First-principles data

reaction CoCp2* → Co(cyclo[CCHCHCHCH])(Cp)* + H* on Co(0001) by harmonic transition-state theory on rev-vdW-DF2 (remark: this method missed its lab check on barriers; an adsorbate's ring lies on the surface, and has nearly left its metal; it probably has a faster way to split) → log10 of the backward rate constant in s⁻¹ (300 °C, per site at unit coverages) -3.5
α-cristobalite SiO2(101) with 4.9 single silanols per nm², band of the Hf-O stretch of O bonded to C and Hf (mixed with the rock of CH3 bonded to C; skeletal bend at CH bonded to two C and O; 2 modes per cell) at the reacting site after the step O-H* + Hf(OiPr)4 → O-Hf(OiPr)3* + iPrOH, 1.6 nm² cell by rev-vdW-DF2 (remark: not checked against measurements; the product may have lower forms) → infrared intensity (per cell, field normal to the surface) 1.0 km/mol
first transition state in the aqueous oxidation of the Si-Ge bond of Si(OH)-Ge at a corner of a ten-atom cage cut from silicon and capped with H, as on a (111) face, with Si elsewhere (a cluster model of SiGe) by H2O2, 3 further explicit waters, etchant at 1 mol/L, multistep oxidation; at this point: Si-O forms and H transfer by B3LYP-D4/C-PCM → Si-Ge distance (bond to the leaving group) 2.526 Å, magnitude of the imaginary frequency 452 cm-1, Si-O distance (forming bond) 2.021 Å, angle between the forming bond and the bond to the leaving group 173 degrees
reaction AlH3(N(CH3)3)* → AlH3* + N(CH3)3* on Al-terminated RuAl(100) precovered with 2.5 (EtCp) per nm², 1.61 nm² cell by rev-vdW-DF2 (remark: this method missed its lab check on clean surfaces' barriers; the barrier may be too high, as the path starts above the reactants' lowest state; the layer rearranges into a higher form than its reference, and a lower one may exist; the search may have missed a lower arrangement of the layer; any barrier to entering the layer is left out; only an estimate, as no saddle converged) → energy of the transition state relative to the gas-phase reactant -0.86 eV
the gas-phase dissociative ionization e⁻ + Ni(allyl)2 → Ni(allyl)⁺ + allyl + 2 e⁻ by CCSD(T)//ωB97X-D3(BJ) (remark: not checked against measurements; some of this molecule's thresholds have a large triples correction) → thermochemical threshold energy at 0 K 10.26 eV
non-crystalline InGaZnO4 formed by cooling at 270 kelvin per picosecond, In atom (bonded to 5 O; to 6 O without the defect; 2.29 Å from the defect) at an O vacancy with one H 2.3 Å away (charge -1; as H on metal; the missing O was bonded to 2 In and 2 Zn; the metals nearest to the vacant site are Zn at 1.6 Å, In at 1.8 Å, Zn at 1.9 Å, In at 2.3 Å and Ga at 3.4 Å) by LAK on r2SCAN geometries (remark: such values missed their lab check, which had only other elements; a learned potential made the glass; it may ionize in a larger cell; metals trap two of the electrons, and in HSE06 such forms are almost never as stable as charge +1) → quadrupole coupling C_Q of ¹¹⁵In 239 MHz
(-111)-oriented monoclinic HfO2 after surface hydroxylation (2.3 × 10¹⁴ terminal and 2.3 × 10¹⁴ bridging OH groups/cm²), N atom (in C9H23HfN3; bonded to 2 C and Hf, and to Hf of the surface; one of 2 alike) of the adsorbed product of the step O-Hf(NEtMe)3* + O → O-Hf(NEtMe)2(NMeCHMe)* + OH (earlier: Hf(NEtMe)4 binds at O-H and loses NEtMe as HNEtMe), coverage 0.76 per nm² by r2SCAN on r2SCAN+rVV10 geometries (remark: the product may have lower forms) → Bader charge of N (ground state) -1.30 e, Bader charge of N (with the core hole, counting its charge) -1.21 e, adsorbate's gain of Bader electrons with the core hole (which overstates the charge transfer) 0.20, range of the initial-state N 1s shifts over the like atoms (highest less lowest) 0.12 eV
rutile germanium oxide (P4_2/mnm), Cd_Ge, net spin 2 μB at charge 0 and 1 μB at charge -1 by DD-r2SCAN (remark: such values missed their lab check) → emission width at 0 K (electron capture at charge 0) 0.57 eV
bare 4H-SiC(11-20), removal of one surface atom as Si(g), 1.07 nm² cell by RPBE//r2SCAN+rVV10 (remark: not checked against measurements; an upper bound) → removal energy (at the easiest site found, with any ligands taken from the surface) 6.17 eV
the second transition state in the aqueous cleavage of the Si-Si bond of Si(OH)3-SiH(SiH3)2 (a cluster model of silicon) by water, 3 further explicit waters, in pure water, associative path; at this point: Si-Si breaks and H transfer by ωB97M-V/SMD//B3LYP-D4 → Si-Si Wiberg bond order (bond to the leaving group) 0.38, intrinsic atomic orbital charge on the central Si 1.79 e, intrinsic atomic orbital charge on the leaving Si -0.38 e
Rh(acac)3* → Rh(CH3C(O)CHC(CH2)O)(acac)2* + H* (acac = acetylacetonate) on Rh(211) with a preadsorbed H layer of 10.1 per nm², 1.78 nm² cell, acac: acetylacetonate by harmonic transition-state theory on rev-vdW-DF2 (remark: this method missed its lab check on clean surfaces' barriers; may be too fast, as any rise to the separated fragments isn't counted) → log10 of the forward rate constant in s⁻¹ (200 °C) 7.6, log10 of the forward rate constant in s⁻¹ (300 °C) 8.5, log10 of the forward rate constant in s⁻¹ (400 °C) 9.2
Al(CH3CH(CH2)CH3)2(ads) + CuI(ads) → Al(CH3CH(CH2)CH3)2I(ads) + Cu(ads) on η2-CuAl(001) with mixed Al/Cu termination, axes b < c < a by RPBE//rev-vdW-DF2 → activation barrier from the separately adsorbed reactants 0.69 eV
Mn/TiC(100) (single adatom, bare surface) by transition-state theory on r2SCAN+rVV10 (remark: this method missed its lab check on barriers; functionals disagree on its spin) → rate per path of hopping in the easiest direction (25 °C) 2.9e+07 s⁻¹, rate per path of hopping in the easiest direction (100 °C) 2.4e+08 s⁻¹, rate per path of hopping in the easiest direction (250 °C) 2.7e+09 s⁻¹, rate per path of hopping in the easiest direction (400 °C) 1e+10 s⁻¹
indium(III) phosphide, K_In, charge -2, K relaxed off the site, no free-carrier scattering, 1e20 defects/cm³ by HSE06 (partly with r2SCAN force constants) + T-matrix and Boltzmann transport (remark: the same calculation in r2SCAN missed its lab check on dopants that give free carriers; the defect's scattering is probably a little low) → lattice thermal conductivity at 300 K (free paths limited by boundaries to 20 nm) 3.31 W/(m K), lattice thermal conductivity at 300 K (free paths limited by boundaries to 100 nm) 6.18 W/(m K), lattice thermal conductivity at 300 K (free paths limited by boundaries to 1000 nm) 10.2 W/(m K)
bixbyite indium sesquioxide (Ia-3), (V_In–Ti_In) defect complex, on the In site with 6 O neighbours at a mean 2.18 Å and the In site with 6 O neighbours at a mean 2.19 Å, net spin 2 μB at charge +2 and 1 μB at charge +1 by DFT-HSE06 (remark: the same atoms are lower as another defect; the host also self-traps holes; such energies were too low in their lab check) → vertical photoionization energy (hole release from charge +2) 1.63 eV
the reaction CH3CH2OH* → CH3CHOH* + H* on Ru(0001) precovered with 1.9 chd per nm², 1.59 nm² cell, chd: 1,3-cyclohexadiene by harmonic transition-state theory on r2SCAN+rVV10//rev-vdW-DF2 (remark: the same calculation in rev-vdW-DF2 missed its lab check on clean surfaces' barriers; any barrier to entering the layer is left out) → log10 of the reaction probability per collision from the gas (300 °C, if the layer doesn't block it) -3.8